DFT results

Calculations on Mg₅CdTe₂SSe₃ [Pmm2, #25] with DFT-PBEsol yield a theoretical band gap of 0.00 eV. Calculations on CoPtFe [Imm2, #44] with PET-OMat-S (machine-learned potential) yield a lowest optical phonon at the zone centre (negative if imaginary) of 159.5 cm⁻¹. With MACE-MPA-0 (machine-learned potential), we obtain for YScIn₂N₄ [R3̄m, #166] a shear modulus (Hill average) of 75.55 GPa, a Young's modulus (Hill average) of 191.2 GPa, an elastic constant C11 of 284.6 GPa, an elastic constant C12 of 94.79 GPa, an elastic constant C13 of 67.79 GPa and an elastic constant C33 of 209.5 GPa. With hybrid DFT (HSE06), we obtain for Na2AcLuTe4 [P2/m] a lowest optical phonon at the zone centre (negative if imaginary) of 40.30 cm⁻¹. Calculations on IrRu₃ [Pmmm, #47] with r2SCAN+SOC yield a density of states within about 0.2 eV of the Fermi level of 0.927 states/eV per atom and a mean Fermi velocity of 5.652 10⁵ m/s. With DFT (LDA), we obtain for Zn₂Ge [Fm3̄m, #225] (cell parameters taken from Zn₂Si) (remark: without LO-TO splitting) a top optical phonon of 199 cm-1. With DFT (r2SCAN), we obtain for Sc₂Y [P6/mmm, #191] an energy of formation of 0.07 eV/atom. With DFT (r2SCAN), we obtain for MgHgZnCdTe₄ [Cm, #8] (-1% (010) biaxial strain) a volume of 32.9 Å³/atom. Calculations on NiAu₂AgIn [P3m1, #156] with TM (remark: doubtful: it includes the strain energy of another functional's geometry) yield an energy of formation of 0.06 eV/atom. With v2-sregTM, we obtain for LiK₂AgO₂ [I4/mmm, #139] a theoretical smallest direct gap of 1.858 eV. With hybrid DFT (HSE06), we obtain for rocksalt barium monoselenide a theoretical band gap of 2.83 eV. As measured, it has a band gap of 3.42 eV (NaCl type, single crystal, 2 K, indirect, X conduction band to Gamma valence band). With LDA (VWN), we obtain for ordered W₀.₅Mo₀.₅ [Fd3̄m, #227] (remark: doubtful: it includes the strain energy of another functional's geometry) an energy relative to the Cmmm structure of -4.08 meV/atom. Calculations on Ag2PtF6 [R-3] (+2.25% shear strain between [1-100] and [0001]) with PET-MAD-S 1.6 (machine-learned potential) yield an energy relative to the unstrained cell of 0.224 meV/atom and a shear stress of 0.236 GPa. With BLYP, we obtain for LaIr₂SiAs [I4mm, #107] a density of states within about 0.2 eV of the Fermi level of 0.537 states/eV per atom. With PET-OMAD-S (machine-learned potential), we obtain for Cd₅ZnSSe₅ [R3, #146] (+0.5% (0001) biaxial strain) a lowest optical phonon at the zone centre (negative if imaginary) of 35.88 cm⁻¹. Calculations on TaRh₇ [Fm3̄m, #225] with PET-MAD-S 1.6 (machine-learned potential) yield a shear modulus (Hill average) of 134.6 GPa, a Young's modulus (Hill average) of 341.9 GPa, an elastic constant C11 of 373.7 GPa, an elastic constant C12 of 184.8 GPa, an elastic constant C44 of 170.6 GPa and a Poisson's ratio (Hill average) of 0.270. Calculations on Ba₂NiHg [R3m, #160] (cell parameters taken from Ba₂NiZn) with vdW-DF3-opt2 yield a density of states within about 0.2 eV of the Fermi level of 0.853 states/eV per atom and a mean Fermi velocity of 2.891 10⁵ m/s. Calculations on Ni₃Si (trinickel silicide) [Pm3̄m, #221] with DFT (r2SCAN) (remark: doubtful) yield a phonon-limited resistivity at 300 K of 35.9 μΩ cm. Experimentally, it has a resistivity of 93 μΩ cm (293 K). With DFT (r2SCAN), we obtain for C₂Si₃ [Cm, #8] a volume of 11.9 Å³/atom. Calculations on Ta₄GaSi [I422, #97] with hybrid DFT (HSE06) (remark: doubtful: it includes the strain energy of another functional's geometry) yield an energy of formation of -0.50 eV/atom. With DFT-PBEsol, we obtain for Mg₂Sc₂Ag₃ [R3̄m, #166] (cell parameters taken from Mg₂Sc₂Pt₃) a density of states within about 0.2 eV of the Fermi level of 0.552 states/eV per atom. Calculations on Ti₃NbSi₈ [Cm, #8] with MACE-MPA-0 (machine-learned potential) yield a bulk modulus of 153 GPa. With PBEsol+D3(BJ)-ATM, we obtain for BaSnN₂ [I4̄2d, #122] a bulk modulus of 93 GPa. Calculations on Ba₂MgCd₃Ge₄ [C222, #21] ((001) plane strained biaxially by +1%, remaining dimensions unchanged) with DFT-PBEsol yield a density of states within about 0.2 eV of the Fermi level of 0.404 states/eV per atom, an energy relative to the unstrained cell of 1.825 meV/atom and a mean in-plane stress, positive in tension of 1.109 GPa.